Crystal  Case  Method  Remark  Isotropic component of the ⁹¹Zr hyperfine tensor [MHz]
baddeleyite (ZrO$_2$)  (N$_\text{O}$–F$_\text{O}$) defect complex, charge -1, spin 1/2, on the O site with 4 Zr at a mean 2.21 Å and the O site with 3 Zr at a mean 2.09 Å, about C1 symmetry, nucleus: Zr with 7 O at 2.05 to 2.30 Å, 3.3 Å from the atom with the most spin  r2SCAN on HSE06 geometries  hardly checked against measurements for such a metal; much of the isotropic part may be the PAW potential's error; the isotropic part is numerically unsure by about 3 MHz; the orbital term is left out, and may be large; the isotropic part lacks core polarization; in a test radical the isotropic part was over 25% off the all-electron value  12.4